First-principles data

formula	symmetry	theory	result
intermetallic La2Au4Zn5	Fmmm, No. 69	r2SCAN	average Bader volume of La 22.9 Å³; average Bader volume of Au 24.0 Å³; average Bader volume of Zn 15.9 Å³
intermetallic MgPtCuZn	F-43m, No. 216	r2SCAN	average Bader volume of Mg 5.1 Å³; average Bader volume of Pt 24.8 Å³; average Bader volume of Cu 14.8 Å³; average Bader volume of Zn 12.4 Å³
Ga2 Ge1 O4	Ama2, No. 40	r2SCAN	average Bader volume of Ga 9.1 Å³; average Bader volume of Ge 20.7 Å³; average Bader volume of O 15.9 Å³
rhombohedral Bi2Se3	-	r2SCAN+rVV10	average Bader volume of Bi 24.2 Å³; average Bader volume of Se 32.3 Å³
Ga1 O1 S1 Y3	P2_1/m, No. 11	r2SCAN	average Bader volume of Y 17.6 Å³; average Bader volume of Ga 41.9 Å³; average Bader volume of O 13.7 Å³; average Bader volume of S 29.3 Å³
Cs3Rb4NaI8	R-3m	r2SCAN+rVV10	average Bader volume of Cs 40.9 Å³; average Bader volume of Rb 31.2 Å³; average Bader volume of Na 12.7 Å³; average Bader volume of I 64.5 Å³
Rb2SiOSe2	C2/m	r2SCAN+rVV10	average Bader volume of Rb 29.9 Å³; average Bader volume of Si 5.6 Å³; average Bader volume of O 20.7 Å³; average Bader volume of Se 44.6 Å³
Au2 O16 S4 Y1	C2/m, No. 12	r2SCAN	average Bader volume of Y 12.7 Å³; average Bader volume of Au 20.0 Å³; average Bader volume of S 3.5 Å³; average Bader volume of O 14.5 Å³
intermetallic ZrVAl	P4mm, No. 99	r2SCAN	average Bader volume of Zr 17.7 Å³; average Bader volume of V 14.5 Å³; average Bader volume of Al 19.9 Å³
intermetallic Sc7Sn3	Immm, No. 71	r2SCAN	average Bader volume of Sc 15.7 Å³; average Bader volume of Sn 39.4 Å³
intermetallic Ba3Pd6In5	Immm, No. 71	r2SCAN	average Bader volume of Ba 26.3 Å³; average Bader volume of Pd 22.2 Å³; average Bader volume of In 24.7 Å³
Zr3Rh2Au3	P-62m	r2SCAN	average Bader volume of Zr 13.3 Å³; average Bader volume of Rh 19.6 Å³; average Bader volume of Au 22.8 Å³
β-KrF2	-	r2SCAN+rVV10	average Bader volume of Kr 24.6 Å³; average Bader volume of F 16.4 Å³
yttrium manganese nitride (Y3Mn2N6)	I4/mmm, No. 139	r2SCAN	average Bader volume of Y 12.7 Å³; average Bader volume of Mn 7.7 Å³; average Bader volume of N 13.1 Å³
tungsten aluminum germanide (WAlGe)	P3_212, No. 153	r2SCAN	average Bader volume of W 20.9 Å³; average Bader volume of Al 6.4 Å³; average Bader volume of Ge 17.4 Å³
C3H5N9O3	P21	r2SCAN+rVV10	average Bader volume of C 6.4 Å³; average Bader volume of H 3.1 Å³; average Bader volume of O 16.4 Å³; average Bader volume of N 11.9 Å³
LaCu2Al10	Fmmm	r2SCAN	average Bader volume of La 22.3 Å³; average Bader volume of Cu 18.4 Å³; average Bader volume of Al 15.9 Å³
yttrium tungsten oxide (Y2WO6)	P2_12_12_1, No. 19	r2SCAN	average Bader volume of Y 12.4 Å³; average Bader volume of W 8.8 Å³; average Bader volume of O 13.9 Å³
CsTlTcCl6	P-31c	r2SCAN+rVV10	average Bader volume of Cs 38.2 Å³; average Bader volume of Tl 35.0 Å³; average Bader volume of Tc 12.4 Å³; average Bader volume of Cl 32.7 Å³
barium indium fluoride (Ba2InF7)	P2_1/c, No. 14	r2SCAN	average Bader volume of Ba 23.1 Å³; average Bader volume of In 11.2 Å³; average Bader volume of F 14.8 Å³
zirconium rhodium silicide (ZrRhSi3)	Cmmm, No. 65	r2SCAN	average Bader volume of Zr 14.6 Å³; average Bader volume of Rh 21.5 Å³; average Bader volume of Si 15.1 Å³
CaAgGa4	Cmcm	r2SCAN	average Bader volume of Ca 14.0 Å³; average Bader volume of Ag 21.2 Å³; average Bader volume of Ga 20.2 Å³
As1 Br6 Tl3	P2_1/c, No. 14	r2SCAN+rVV10	average Bader volume of Tl 31.1 Å³; average Bader volume of As 15.9 Å³; average Bader volume of Br 36.1 Å³
intermetallic MnPdPtAl	F-43m, No. 216	r2SCAN	average Bader volume of Mn 10.2 Å³; average Bader volume of Pd 18.5 Å³; average Bader volume of Pt 23.4 Å³; average Bader volume of Al 6.2 Å³
Li3CmS3	R-3	r2SCAN	average Bader volume of Li 3.7 Å³; ⟨V_Bader⟩(Cm) 19.5 Å³; average Bader volume of S 36.3 Å³
indium antimonide (In5Sb)	Amm2, No. 38	r2SCAN	average Bader volume of In 26.4 Å³; average Bader volume of Sb 32.4 Å³
intermetallic Pt7Ag	Fm-3m, No. 225	r2SCAN	average Bader volume of Pt 15.8 Å³; average Bader volume of Ag 13.1 Å³
magnesium platinum iridium oxide (Mg2PtIrO8)	Cmmm, No. 65	r2SCAN	average Bader volume of Mg 4.6 Å³; average Bader volume of Pt 11.8 Å³; average Bader volume of Ir 10.6 Å³; average Bader volume of O 12.4 Å³
Rb2SrMgH6	Fm-3m	r2SCAN	average Bader volume of Rb 27.5 Å³; average Bader volume of Sr 19.9 Å³; average Bader volume of Mg 6.1 Å³; average Bader volume of H 15.2 Å³
intermetallic MgIr4ZnGa2	P4/mmm, No. 123	r2SCAN	average Bader volume of Mg 4.6 Å³; average Bader volume of Ir 19.1 Å³; average Bader volume of Zn 9.4 Å³; average Bader volume of Ga 10.1 Å³
NaMg(SO4)F·2H2O	P2_1/m, No. 11	r2SCAN	average Bader volume of Na 8.7 Å³; average Bader volume of Mg 4.5 Å³; average Bader volume of H 1.7 Å³; average Bader volume of S 3.5 Å³; average Bader volume of O 16.0 Å³; average Bader volume of F 15.3 Å³
sodium protactinium tantalum nitride (Na3Pa2TaN6)	C2/m, No. 12	r2SCAN	average Bader volume of Na 8.8 Å³; average Bader volume of Pa 16.8 Å³; average Bader volume of Ta 10.7 Å³; average Bader volume of N 16.8 Å³